DFT (PBE) gives Ag5 Hf1 [F$\bar{4}$3m, cubic] (at a pressure of 10 GPa) an electronic DOS in a window of about ±0.2 eV centered on the Fermi energy of 0.607 states/eV per atom.

As measured, CoFe (Pm-3m) has an ordered moment of 2.9 μB (for Fe, ordered alloy, neutron diffraction and magnetometer). DFT-LDA predicts that B2 CoFe has an electronic DOS in a window of about ±0.2 eV centered on the Fermi energy of 0.903 states/eV per atom, a mean Fermi velocity ⟨v$_{F}$⟩ of 3.351 10⁵ m/s, a spin polarization near E$_{F}$ of -64.57 % and a largest on-site spin moment of 2.705 μ_B.

DFT (PBE) gives Ca1 Ge2 Ni2 [I4/mmm, tetragonal] (in the CaNi$_{2}$Si$_{2}$ lattice) an electronic DOS in a window of about ±0.2 eV centered on the Fermi energy of 0.595 states/eV per atom.

DFT (PBEsol) gives Ge2 Si2 Ti1 V1 [F222, orthorhombic] (in the HfTiGe$_{2}$Si$_{2}$ lattice) an electronic DOS in a window of about ±0.2 eV centered on the Fermi energy of 0.431 states/eV per atom.

r2SCAN+D3(BJ) predicts that Bi1 Cu1 Li2 [Fm$\bar{3}$m, cubic] (at a pressure of 8 GPa) has an electronic DOS in a window of about ±0.2 eV centered on the Fermi energy of 0.282 states/eV per atom and a mean Fermi velocity ⟨v$_{F}$⟩ of 7.878 10⁵ m/s.

DFT (r2SCAN) gives Nb1 O4 Ru1 [Cmmm, orthorhombic] (in the VNbO$_{4}$ lattice) an electronic DOS in a window of about ±0.2 eV centered on the Fermi energy of 0.363 states/eV per atom, a spin polarization near E$_{F}$ of -62.20 % and a largest on-site spin moment of 0.997 μ_B.

LAK gives Co1 O4 V1 [Cmmm, orthorhombic] an electronic DOS in a window of about ±0.2 eV centered on the Fermi energy of 0.285 states/eV per atom.

PW91 gives SmY [P63/mmc] (remark: not the ground state) an electronic DOS in a window of about ±0.2 eV centered on the Fermi energy of 3.921 states/eV per atom, a mean Fermi velocity ⟨v$_{F}$⟩ of 0.769 10⁵ m/s, a spin polarization near E$_{F}$ of 62.00 % and a largest on-site spin moment of 5.820 μ_B.

DFT (PBEsol) gives As2 Co1 Eu1 Mn1 [I$\bar{4}$m2, tetragonal] (-1.2% [110] uniaxial strain) (remark: doubtful) an electronic DOS in a window of about ±0.2 eV centered on the Fermi energy of 0.885 states/eV per atom and a spin polarization near E$_{F}$ of 34.10 %.

DFT (r2SCAN) gives KBi2 [Fd-3m] (remark: doubtful: the k-mesh, or the interpolation on it, may be too coarse) an electronic DOS in a window of about ±0.2 eV centered on the Fermi energy of 0.604 states/eV per atom.

DFT (PBEsol) predicts that GePb5 [P3m1] has an electronic DOS in a window of about ±0.2 eV centered on the Fermi energy of 0.265 states/eV per atom.

PBE+D3(BJ) gives Ge1 Si1 Sn1 [P3m1, trigonal] (-3% [11$\bar{2}$0] uniaxial strain) an electronic DOS in a window of about ±0.2 eV centered on the Fermi energy of 0.049 states/eV per atom, an elastic strain energy of 6.987 meV atom⁻¹ and a uniaxial stress (tension positive) of -2.886 GPa.

DFT (PBE) predicts that Nb1 Si6 Ti1 V1 [P2, monoclinic] has an electronic DOS in a window of about ±0.2 eV centered on the Fermi energy of 0.304 states/eV per atom.

DFT (PBEsol) predicts that Cr1 Mo2 N4 V1 [P$\bar{6}$m2, hexagonal] (sheared by +3.6% between the [11$\bar{2}$0] and [0001] axes) has an electronic DOS in a window of about ±0.2 eV centered on the Fermi energy of 0.466 states/eV per atom, an elastic strain energy of 9.635 meV atom⁻¹ and a shear component of the stress tensor of 9.539 GPa.

DFT (PBE) predicts that zinc-blende HfN has an electronic DOS in a window of about ±0.2 eV centered on the Fermi energy of 0.314 states/eV per atom and a mean Fermi velocity ⟨v$_{F}$⟩ of 7.512 10⁵ m/s.

DFT (PBE) predicts that PdPt3Si4 [Amm2] (-1% uniaxial strain along [010]) has an electronic DOS in a window of about ±0.2 eV centered on the Fermi energy of 0.146 states/eV per atom.

DFT-LDA gives ordered Hg$_{1.5}$Zn$_{1.5}$Ga [Amm2, orthorhombic] (remark: doubtful) an electronic DOS in a window of about ±0.2 eV centered on the Fermi energy of 0.368 states/eV per atom.

DFT (r2SCAN) gives Au2 Cd3 Ni3 [Pmmm, orthorhombic] (remark: doubtful) an electronic DOS in a window of about ±0.2 eV centered on the Fermi energy of 0.388 states/eV per atom.

PBE+rVV10L gives cubic CaRuO$_{3}$ [Pm$\bar{3}$m, cubic] (in the SrRuO$_{3}$ lattice) an electronic DOS in a window of about ±0.2 eV centered on the Fermi energy of 0.398 states/eV per atom, a spin polarization near E$_{F}$ of -9.21 % and a largest on-site spin moment of 1.386 μ_B.

vdW-DF-cx predicts that cubic Laves phase LaAl2 [Fd-3m] has an electronic DOS in a window of about ±0.2 eV centered on the Fermi energy of 0.649 states/eV per atom.

DFT-LDA gives PbSiCSn [R3m] an electronic DOS in a window of about ±0.2 eV centered on the Fermi energy of 0.303 states/eV per atom.

DFT-LDA gives Nb1 O4 V1 [Cmmm, orthorhombic] an electronic DOS in a window of about ±0.2 eV centered on the Fermi energy of 0.589 states/eV per atom, a spin polarization near E$_{F}$ of 75.39 % and a largest on-site spin moment of 1.334 μ_B.

DFT-LDA gives AuIn2Sn2Sb [R3m] (+2.4% biaxial strain in the (0001) plane) an electronic DOS in a window of about ±0.2 eV centered on the Fermi energy of 0.465 states/eV per atom.

DFT (PBE) gives Cd1 Li1 Pt6 [P4/mmm, tetragonal] an electronic DOS in a window of about ±0.2 eV centered on the Fermi energy of 0.703 states/eV per atom.